Computed values

Formula; Space group; Method; Result
BaAg2TiF8; P2/m; r2SCAN meta-GGA; "average Bader volume of Ag 20.8 Å^3; average Bader volume of Ba 24.8 Å^3; average Bader volume of Ti 6.5 Å^3; average Bader volume of F 14.3 Å^3"
Ca4Pt; I41/amd; r2SCAN meta-GGA; "intraband plasma frequency 2.72 eV; r.m.s. Fermi speed 4.15 ×10⁵ m/s; λ × ρ0 29.1 ×10⁻¹⁶ Ω m²; ωp,min 2.70 eV; highest plasma frequency ωp in any direction 2.76 eV; electrical resistivity times electron mean free path (ρ·λ) for transport along the best axis 27.7 ×10⁻¹⁶ Ω m²"
Ba3GeN; C2/m; r2SCAN+rVV10; energy offset between the first and second valence bands 0.47 eV
Tl2PdPt3S6; P-3m1; r2SCAN meta-GGA; volume per atom 22 Å^3/atom